{"formula": "chlorine-covered silicon (001)-2×1 surface containing rebonded SB steps", "case": "reaction PH3(g) + Cl* → PH2* + HCl(g) (exchange with a surface group; the two bonds swap partners) at a surface Si atom that is rebonded to a step, 4.73 nm² supercell", "xc": "rev-vdW-DF2//r2SCAN+rVV10", "remark": "not checked against measurements; a higher saddle may lie on the way; the saddle covers only a later part of the step", "activation energy with respect to the adsorbed reactant [eV]": 0.94, "TS energy vs. separated reactants [eV]": 0.65, "backward barrier from the adsorbed products [eV]": 0.09}
{"formula": "α-cristobalite SiO2(101) with 4.9 single silanols per nm²", "case": "reaction O-Zr(C5H5)(NMe2)2* + H2O → O-Zr(C5H5)(NMe2)(OH)* + HNMe2 (co-reactant's ligand exchange; following O-H* + ZrCp(NMe2)3 → O-Zr(C5H5)(NMe2)2* + HNMe2; the grafted Zr is bonded to one O of the surface), 1.63 nm² cell", "xc": "r2SCAN+rVV10", "remark": "this method missed its lab check on barriers; a barrierless path may exist", "activation energy with respect to the adsorbed reactant [eV]": 0.22, "TS energy vs. separated reactants [eV]": -0.50, "backward barrier from the adsorbed products [eV]": 0.52, "energetic span δE, max(Ej − Ei) with state j after state i, desorption included [eV]": 0.41}